Task: estimate the r2SCAN+U result for HfVO3 [Pnma].
Answer: shear modulus 72 GPa and Young's modulus 185 GPa